First-principles data

At the WC level, Ag2SnBiTe4 (space group Imma) (Imma order with 62% unlike pairs) (remark: doubtful: it includes the strain energy of another functional's geometry) shows an energy relative to the P2/m order of 59.63 meV/atom.